At the DFT (r2SCAN) level, an O atom (bonded to 3 Ga; 3.57 Å from the defect) at an O vacancy (charge 0; the missing O was bonded to 1 In, 1 Ga and 2 Zn; nearest metals Zn at 1.6 Å, Zn at 1.7 Å, In at 2.2 Å, Ga at 2.4 Å and Zn at 2.8 Å) in a-InGaZnO (In:Ga:Zn = 1:3:6) (remark: such values missed their lab check; a learned potential made the glass) shows a ¹⁷O quadrupolar coupling constant C_Q of 4.48 MHz and a η (EFG) of 0.75.
At the r2SCAN with semicore states level, an O atom (bonded to 4 In at 2.13 to 2.30 Å) in a-InGaZnO (In:Ga:Zn = 10:1:1) (sample 5, generated by quenching, no defect introduced) (remark: such values missed their lab check; a learned potential made the glass) shows a ¹⁷O quadrupolar coupling constant C_Q of -2.29 MHz.
According to LAK on r2SCAN geometries, an O atom (bonded to 3 In; 3.65 Å from the defect) at an O vacancy (charge +2; the missing O was bonded to 2 In, 1 Ga and 1 Zn; nearest metals Zn at 2.3 Å, In at 2.5 Å, In at 2.7 Å, Ga at 2.9 Å and In at 3.1 Å) in a-InGaZnO (In:Ga:Zn = 3:1:1) (remark: such values missed their lab check; a learned potential made the glass) has a ¹⁷O quadrupolar coupling constant C_Q of 4.25 MHz.
According to DFT (r2SCAN), an O atom (bonded to 4 Zn; 3.74 Å from the defect) at an O vacancy holding one H (charge +1; as H on metal; the missing O was bonded to 1 In and 3 Zn; nearest metals In at 1.8 Å, Zn at 2.1 Å, Zn at 2.2 Å, Zn at 2.2 Å and In at 3.3 Å) in a-InZnO (In:Zn = 1:3) (remark: such values missed their lab check; a learned potential made the glass; the sign means little, as η is near 1) has a ¹⁷O quadrupolar coupling constant C_Q of -1.13 MHz and a η (EFG) of 1.
At the DFT (r2SCAN) level, an O atom (bonded to 3 Ga; 3.65 Å from the defect) at interstitial H (charge -1; as a hydroxyl; nearest metals Ga at 2.5 Å, Ga at 2.5 Å, Ga at 2.7 Å, Ga at 2.9 Å and Ga at 3.1 Å) in Ga2O3 in the amorphous state (remark: such values missed their lab check; a learned potential made the glass; metals trap two of the electrons) shows a ¹⁷O quadrupolar coupling constant C_Q of 6.32 MHz and a η (EFG) of 0.23.
According to LAK on r2SCAN geometries, an O atom (bonded to 2 In and 1 Ga; 2.99 Å from the defect) at an O vacancy holding two H (charge 0; as two H on metals; the missing O was bonded to 2 In and 1 Ga; nearest metals Ga at 1.9 Å, Ga at 2.7 Å, In at 2.9 Å, Ga at 3.2 Å and In at 3.3 Å) in a-InGaO (In:Ga = 1:2) (remark: such values missed their lab check; a learned potential made the glass) has a ¹⁷O quadrupolar coupling constant C_Q of 4.96 MHz.
According to LAK on r2SCAN geometries, an O atom (bonded to 3 Ga; to 1 In and 2 Ga without the defect; 2.49 Å from the defect) at an O vacancy with two H 3.9 and 4.1 Å away (charge 0; as two H on metals; the missing O was bonded to 3 Ga; the metals nearest to the vacant site are Ga at 2.1 Å, Ga at 2.1 Å, Ga at 2.8 Å, Ga at 2.9 Å and Ga at 2.9 Å) in amorphous In-Ga oxide (In:Ga = 1:5) (remark: such values missed their lab check; a learned potential made the glass; includes a lasting rearrangement of the glass) has a ¹⁷O quadrupolar coupling constant C_Q of 5.89 MHz.
According to LAK on r2SCAN geometries, an O atom (bonded to 1 Ga and 2 Zn; 2.79 Å from the defect) at interstitial H (charge -1; as a hydroxyl; nearest metals Zn at 2.3 Å, Ga at 2.5 Å, Ga at 3.1 Å, Zn at 3.4 Å and Ga at 3.4 Å) in a-GaZnO (Ga:Zn = 2:1) (remark: such values missed their lab check; a learned potential made the glass; metals trap two of the electrons) has a ¹⁷O quadrupolar coupling constant C_Q of 5.49 MHz.
At the r2SCAN with semicore states level, an O atom (bonded to 3 Ga at 1.86 to 1.95 Å) in a-InGaZnO (In:Ga:Zn = 1:4:1) (sample 8, generated by quenching, no defect introduced) (remark: such values missed their lab check; a learned potential made the glass) shows a ¹⁷O quadrupolar coupling constant C_Q of 6.09 MHz.
At the DFT (r2SCAN) level, an O atom (of a hydroxyl; neighbours Zn at 2.09 Å (which has 5 O), In at 2.15 Å (5 O), In at 2.16 Å (5 O); H at 0.995 Å; 0.99 Å from the defect) at interstitial H (charge -1; as a hydroxyl; nearest metals Zn at 2.2 Å, Zn at 2.5 Å, Zn at 2.6 Å, In at 2.8 Å and In at 2.9 Å) in a-InZnO (In:Zn = 1:2) (remark: such values missed their lab check; a learned potential made the glass; it may ionize in a larger cell; metals trap two of the electrons, and in HSE06 such forms are almost never as stable as charge +1) shows a ¹⁷O quadrupolar coupling constant C_Q of -5.07 MHz and a η (EFG) of 0.16.
At the LAK on r2SCAN geometries level, an O atom (bonded to 1 In, 1 Ga and 1 Zn; 2.98 Å from the defect) at an O vacancy holding two H (charge +2; as one H on metal and a hydroxyl; the missing O was bonded to 3 In and 1 Zn; nearest metals Zn at 1.9 Å, In at 2.1 Å, In at 2.2 Å, Ga at 3.7 Å and In at 3.8 Å) in a-InGaZnO (In:Ga:Zn = 2:1:2) (remark: such values missed their lab check; a learned potential made the glass) shows a ¹⁷O quadrupolar coupling constant C_Q of 4.02 MHz.
According to LAK on r2SCAN geometries, an O atom (neighbours Ga at 1.88 Å (which has 3 O), Zn at 1.89 Å (4 O), In at 2.12 Å (5 O); 3.48 Å from the defect) at an O vacancy holding one H (charge -1; as H on metal; the missing O was bonded to 1 In and 2 Ga; nearest metals Ga at 1.7 Å, Ga at 2.1 Å, Ga at 2.5 Å, In at 3.2 Å and In at 3.4 Å) in a-InGaZnO (In:Ga:Zn = 1:2:1) (remark: such values missed their lab check; a learned potential made the glass; metals trap two of the electrons, and in HSE06 such forms are almost never as stable as charge +1; includes a lasting rearrangement of the glass) has a ¹⁷O quadrupolar coupling constant C_Q of 4.29 MHz and a η (EFG) of 0.33.
At the LAK on r2SCAN geometries level, an O atom (neighbours In at 2.08 Å (which has 6 O), In at 2.10 Å (5 O), In at 2.23 Å (3 O); 2.43 Å from the defect) at an O vacancy with one H 3.1 Å away (charge -1; as H on metal; the missing O was bonded to 3 In; the metals nearest to the vacant site are In at 1.5 Å, In at 2.1 Å, In at 2.4 Å, Zn at 2.4 Å and In at 3.6 Å) in a-InZnO (In:Zn = 2:1) (remark: such values missed their lab check; a learned potential made the glass; it may ionize in a larger cell; metals trap two of the electrons, and in HSE06 such forms are almost never as stable as charge +1; includes a lasting rearrangement of the glass) shows a ¹⁷O quadrupolar coupling constant C_Q of 4.79 MHz and a η (EFG) of 0.28.
At the LAK on r2SCAN geometries level, an O atom (bonded to 3 In and 1 Ga; 3.87 Å from the defect) at an O vacancy with one H 3.7 Å away (charge -1; as H on metal; the missing O was bonded to 2 In and 2 Zn; the metals nearest to the vacant site are Zn at 1.8 Å, In at 2.0 Å, Zn at 2.3 Å, In at 2.7 Å and In at 3.4 Å) in a-InGaZnO (In:Ga:Zn = 5:1:6) (remark: such values missed their lab check; a learned potential made the glass; it may ionize in a larger cell; metals trap two of the electrons, and in HSE06 such forms are almost never as stable as charge +1) shows a ¹⁷O quadrupolar coupling constant C_Q of -1.73 MHz.
At the DFT (r2SCAN) level, an O atom (bonded to 2 Ga; 3.19 Å from the defect) at interstitial H (charge -1; as a hydroxyl; nearest metals Ga at 2.6 Å, In at 2.6 Å, In at 2.6 Å, Ga at 3.1 Å and In at 3.2 Å) in amorphous In-Ga oxide (In:Ga = 1:1) (remark: such values missed their lab check; a learned potential made the glass; it may ionize in a larger cell; metals trap two of the electrons, and in HSE06 such forms are almost never as stable as charge +1; includes a lasting rearrangement of the glass) shows a ¹⁷O quadrupolar coupling constant C_Q of -4.76 MHz and a η (EFG) of 0.70.
According to DFT (r2SCAN), an O atom (bonded to 1 In and 3 Zn; 2.97 Å from the defect) at two interstitial H from a split H2 (charge 0; as one H on metal and a hydroxyl; the metals nearest to either H are Zn at 1.7 Å, Zn at 1.7 Å, Zn at 2.3 Å, Zn at 2.4 Å and Zn at 2.6 Å) in a-InZnO (In:Zn = 1:5) (remark: such values missed their lab check; a learned potential made the glass) has a ¹⁷O quadrupolar coupling constant C_Q of -2.34 MHz and a η (EFG) of 0.80.
According to r2SCAN with semicore states, an O atom (bonded to 2 Ga and 1 Zn at 1.84 to 2.01 Å) (the lower in coupling of 2 such) in a-GaZnO (Ga:Zn = 1:1) (sample 8, generated by quenching, no defect introduced) (remark: such values missed their lab check; a learned potential made the glass; the sign means little, as η is near 1) has a ¹⁷O quadrupolar coupling constant C_Q of -5.18 MHz.
At the HSE06 on r2SCAN geometries level, an O atom (bonded to 3 Ga; 2.52 Å from the defect) at an O vacancy holding one H (charge +1; as H on metal; the missing O was bonded to 2 In and 1 Ga; nearest metals Ga at 1.7 Å, In at 2.2 Å, In at 2.3 Å, Ga at 3.0 Å and Zn at 3.1 Å) in reduced-density amorphous InGaZnO4 (ρ = 4.75 g cm⁻³) (remark: such values missed their lab check; a learned potential made the glass) shows a ¹⁷O quadrupolar coupling constant C_Q of 6.21 MHz.
According to HSE06 on r2SCAN geometries, an O atom (bonded to 1 Ga and 2 Zn; 2.73 Å from the defect) at an O vacancy holding one H (charge -1; as H on metal; the missing O was bonded to 1 Ga and 3 Zn; nearest metals Zn at 1.8 Å, Zn at 1.9 Å, Ga at 2.3 Å, Zn at 2.4 Å and Zn at 3.3 Å) in a-GaZnO (Ga:Zn = 1:2) (remark: such values missed their lab check; a learned potential made the glass; metals trap two of the electrons, and in HSE06 such forms are almost never as stable as charge +1; includes a lasting rearrangement of the glass) has a ¹⁷O quadrupolar coupling constant C_Q of 5.00 MHz.
At the LAK on r2SCAN geometries level, an O atom (bonded to 2 In and 1 Ga; 3.30 Å from the defect) at interstitial H (charge -1; as H on metal; nearest metals Ga at 1.6 Å, Ga at 2.9 Å, In at 3.0 Å, Zn at 3.5 Å and Ga at 3.5 Å) in a-InGaZnO (In:Ga:Zn = 3:2:1) (remark: such values missed their lab check; a learned potential made the glass; usually not the lowest form at this charge) shows a ¹⁷O quadrupolar coupling constant C_Q of 5.45 MHz.
According to LAK on r2SCAN geometries, an O atom (bonded to 3 In and 1 Zn; 2.52 Å from the defect) at interstitial H (charge +1; as a hydroxyl; nearest metals Zn at 2.5 Å, In at 2.5 Å, Ga at 2.7 Å, In at 2.7 Å and In at 2.9 Å) in amorphous In-Ga-Zn oxide (In:Ga:Zn = 2:1:1) (remark: such values missed their lab check; a learned potential made the glass; includes a lasting rearrangement of the glass) has a ¹⁷O quadrupolar coupling constant C_Q of 1.67 MHz.
At the LAK on r2SCAN geometries level, an O atom (bonded to 3 In and 1 Ga at 1.96 to 2.37 Å) in a-InGaZnO (In:Ga:Zn = 2:3:1) (sample 3, generated by quenching, no defect introduced) (remark: such values missed their lab check; a learned potential made the glass) shows a ¹⁷O quadrupolar coupling constant C_Q of 2.42 MHz.
At the DFT (r2SCAN) level, an O atom (bonded to 1 In and 3 Zn; 3.63 Å from the defect) at interstitial H (charge -1; as a hydroxyl; nearest metals Zn at 2.5 Å, Zn at 2.6 Å, Zn at 2.7 Å, In at 2.9 Å and Zn at 3.2 Å) in amorphous In-Zn oxide (In:Zn = 1:1) (remark: such values missed their lab check; a learned potential made the glass; it may ionize in a larger cell; metals trap two of the electrons, and in HSE06 such forms are almost never as stable as charge +1) shows a ¹⁷O quadrupolar coupling constant C_Q of 3.38 MHz and a η (EFG) of 0.68.
At the LAK on r2SCAN geometries level, an O atom (bonded to 2 In and 1 Zn at 1.94 to 2.17 Å) in amorphous In-Ga-Zn oxide (In:Ga:Zn = 2:1:3) (defect-free, quenched sample 4) (remark: such values missed their lab check; a learned potential made the glass) shows a ¹⁷O quadrupolar coupling constant C_Q of 3.03 MHz.
According to LAK on r2SCAN geometries, an O atom (bonded to 4 In; 3.04 Å from the defect) at an O vacancy (charge 0; the missing O was bonded to 3 In; nearest metals In at 1.6 Å, In at 1.9 Å, In at 2.1 Å, In at 3.6 Å and In at 3.6 Å) in a-InZnO (In:Zn = 5:1) (remark: such values missed their lab check; a learned potential made the glass; the sign means little, as η is near 1) has a ¹⁷O quadrupolar coupling constant C_Q of -2.11 MHz.
According to HSE06 on r2SCAN geometries, an O atom (bonded to 2 In and 1 Ga; to 3 In and 1 Ga without the defect; 2.19 Å from the defect) at interstitial H (charge -1; as a hydroxyl; nearest metals In at 2.6 Å, In at 2.6 Å, Ga at 2.8 Å, Ga at 2.9 Å and In at 2.9 Å) in a-InGaO (In:Ga = 2:1) (remark: such values missed their lab check; a learned potential made the glass; it may ionize in a larger cell; metals trap two of the electrons, and in HSE06 such forms are almost never as stable as charge +1; includes a lasting rearrangement of the glass) has a ¹⁷O quadrupolar coupling constant C_Q of 4.49 MHz.
At the HSE06 on r2SCAN geometries level, an O atom (bonded to 3 In and 1 Zn; 3.76 Å from the defect) at interstitial H (charge -1; as H on metal; nearest metals In at 1.8 Å, In at 3.1 Å, In at 3.4 Å, In at 3.5 Å and In at 3.5 Å) in a-InGaZnO (In:Ga:Zn = 4:1:1) (remark: such values missed their lab check; a learned potential made the glass; usually not the lowest form at this charge) shows a ¹⁷O quadrupolar coupling constant C_Q of -2.97 MHz.
At the LAK on r2SCAN geometries level, an O atom (bonded to 1 Ga and 3 Zn; 3.62 Å from the defect) at interstitial H (charge -1; as H on metal; nearest metals Zn at 1.8 Å, Zn at 1.8 Å, Zn at 2.6 Å, Zn at 2.8 Å and Zn at 2.8 Å) in a-GaZnO (Ga:Zn = 1:5) (remark: such values missed their lab check; a learned potential made the glass; usually not the lowest form at this charge) shows a ¹⁷O quadrupolar coupling constant C_Q of -3.14 MHz.
At the HSE06 on r2SCAN geometries level, an O atom (bonded to 3 Ga and 1 Zn; to 3 Ga without the defect; 3.94 Å from the defect) at an O vacancy (charge +2; the missing O was bonded to 2 Ga and 1 Zn; nearest metals Ga at 2.1 Å, Ga at 2.5 Å, Zn at 2.6 Å, Ga at 2.9 Å and Ga at 3.3 Å) in a-GaZnO (Ga:Zn = 5:1) (remark: such values missed their lab check; a learned potential made the glass; includes a lasting rearrangement of the glass) shows a ¹⁷O quadrupolar coupling constant C_Q of 4.41 MHz.
At the DFT (r2SCAN) level, an O atom (bonded to 2 Ga and 1 Zn; 3.29 Å from the defect) at interstitial H (charge -1; as H on metal; nearest metals Zn at 1.7 Å, Zn at 1.7 Å, Ga at 2.6 Å, Ga at 3.0 Å and Zn at 3.6 Å) in a-InGaZnO (In:Ga:Zn = 1:3:2) (remark: such values missed their lab check; a learned potential made the glass; usually not the lowest form at this charge) shows a ¹⁷O quadrupolar coupling constant C_Q of 4.07 MHz and a η (EFG) of 0.73.
At the LAK on r2SCAN geometries level, an O atom (bonded to 2 In and 2 Ga at 1.94 to 2.34 Å) in amorphous In-Ga oxide (In:Ga = 3:1) (defect-free, quenched sample 7) (remark: such values missed their lab check; a learned potential made the glass) shows a ¹⁷O quadrupolar coupling constant C_Q of 2.07 MHz.
According to DFT (r2SCAN), an O atom (bonded to 2 In and 1 Zn; to 2 In and 2 Zn without the defect; 3.09 Å from the defect) at an O vacancy (charge +2; the missing O was bonded to 2 In and 2 Zn; nearest metals In at 2.3 Å, In at 2.5 Å, Zn at 2.5 Å, Zn at 2.7 Å and Zn at 2.8 Å) in amorphous In-Ga-Zn oxide (In:Ga:Zn = 5:1:3) (remark: such values missed their lab check; a learned potential made the glass; includes a lasting rearrangement of the glass) has a ¹⁷O quadrupolar coupling constant C_Q of 4.20 MHz and a η (EFG) of 0.68.